Simulation summary

MgGaI3 (Pnma), neutral Ga vacancy, Ga-rich
functional: DFT (r2SCAN)
defect formation enthalpy ΔH_f: 0.74 eV

Dy2Hf2O7 (Fd-3m), neutral O vacancy, O-rich
functional: DFT (r2SCAN)
defect formation enthalpy ΔH_f: 4.69 eV

cubic Al4Cu3O12Tl (Im-3, no. 204), neutral vacant oxygen site, μ_O at the O-rich limit
functional: DFT (r2SCAN)
defect formation enthalpy ΔH_f: 2.47 eV

tetragonal FIn2NSr6 (I4/mmm, no. 139), neutral vacant nitrogen site, μ_N at the N-rich limit
functional: DFT (r2SCAN)
defect formation enthalpy ΔH_f: 3.26 eV

VFeRuAl (F-43m), neutral Fe vacancy, Fe-rich
functional: DFT (r2SCAN)
defect formation enthalpy ΔH_f: 2.01 eV

rhombohedral FeLa2LiO6 (R-3, no. 148), neutral vacant oxygen site, μ_O at the O-rich limit
functional: r2SCAN+rVV10
defect formation enthalpy ΔH_f: 2.43 eV

Mg4TiMo3O12 (Cm), neutral Ti vacancy, Ti-rich
functional: DFT (r2SCAN)
defect formation enthalpy ΔH_f: 13.84 eV

triclinic O12Sc5Tl3 (P1, no. 1), neutral vacant oxygen site, μ_O at the O-rich limit
functional: DFT (r2SCAN)
defect formation enthalpy ΔH_f: 2.30 eV

monoclinic Fe2Ge2Sr (C2/m, no. 12), neutral vacant iron site, μ_Fe at the Fe-rich limit
functional: DFT (r2SCAN)
defect formation enthalpy ΔH_f: 0.88 eV

Zr3TiN4 (R-3m), neutral N vacancy, N-rich
functional: DFT (r2SCAN)
defect formation enthalpy ΔH_f: 3.24 eV

cubic Ag3Al4LaO12 (Im-3, no. 204), neutral vacant oxygen site, μ_O at the O-rich limit
functional: DFT (r2SCAN)
defect formation enthalpy ΔH_f: 2.63 eV

NiPd5Zn2 (Pmmm), neutral Zn vacancy, Zn-rich
functional: DFT (r2SCAN)
defect formation enthalpy ΔH_f: 2.16 eV